Calculated properties

PBE+D3(BJ) run on HfS2 [P-3m1], on the lattice of HfSe2 finished: lowest optical phonon at the zone centre (negative if imaginary) = 137.6 cm⁻¹
LDA run on Na3Se4Ta [I-43m] finished: lowest optical phonon at the zone centre (negative if imaginary) = 76.18 cm⁻¹
SevenNet-0 (machine-learned potential) run on Bi2In5P3 [I-4m2] (remark: doubtful: it relaxed to a cell whose proportions differ from the given one's by over 8%) finished: lowest optical phonon at the zone centre (negative if imaginary) = 23.30 cm⁻¹
PBEsol run on GaAlNP [P3m1] finished: lowest optical phonon at the zone centre (negative if imaginary) = 110.2 cm⁻¹
PET-OMAD-S (machine-learned potential) run on wurtzite CdTe [P63mc] finished: lowest optical phonon at the zone centre (negative if imaginary) = 27.39 cm⁻¹
PBEsol run on GeRu [Pm-3m], -2.4% strain applied along the [001] axis finished: lowest optical phonon at the zone centre (negative if imaginary) = 176.0 cm⁻¹
PET-OMat-S (machine-learned potential) run on Si2YZn2 [P-3m1] finished: lowest optical phonon at the zone centre (negative if imaginary) = 72.63 cm⁻¹
PET-OMat-S (machine-learned potential) run on HfSeTe, 2D slab, in-plane εxx = εyy = +2.4% finished: lowest optical phonon at the zone centre (negative if imaginary) = 38.16 cm⁻¹
MACE-MPA-0 (machine-learned potential) run on Mn2OTe [P3m1] (remark: doubtful: it relaxed to a cell whose proportions differ from the given one's by over 8%) finished: lowest optical phonon at the zone centre (negative if imaginary) = 54.59 cm⁻¹
MACE-MPA-0 (machine-learned potential) run on AlHfLaO6Pb [F-43m] finished: lowest optical phonon at the zone centre (negative if imaginary) = -174.6 cm⁻¹
PBEsol run on ordered MgS0.5Te0.5 [P3m1] finished: lowest optical phonon at the zone centre (negative if imaginary) = 59.84 cm⁻¹
PBE run on cubic perovskite F3KZn [Pm-3m], -2.4% strain along [001], no Poisson relaxation finished: lowest optical phonon at the zone centre (negative if imaginary) = 120.7 cm⁻¹, mean electronic relative permittivity = 2.381, long-wavelength refractive index (mean over directions) = 1.543, birefringence (extraordinary less ordinary index) = -0.001 [measured: unstrained F3KZn (Pm-3m): refractive index 1.53 (at 589 nm); unstrained F3KZn (cubic perovskite, Pm-3m): electronic permittivity 2.34]
PET-OMat-S (machine-learned potential) run on In3Ni2 [P-3m1], (0001) in-plane biaxial strain of -2% finished: lowest optical phonon at the zone centre (negative if imaginary) = 107.6 cm⁻¹
PBEsol run on O2Pt, 2D slab, in-plane εxx = εyy = +1.6% finished: lowest optical phonon at the zone centre (negative if imaginary) = 484.8 cm⁻¹
MACE-MPA-0 (machine-learned potential) run on LiNb2O5 [Cmmm] finished: lowest optical phonon at the zone centre (negative if imaginary) = -284.9 cm⁻¹
PBE+D3 run on GaIn2Sb3 [P3m1] finished: lowest optical phonon at the zone centre (negative if imaginary) = 31.02 cm⁻¹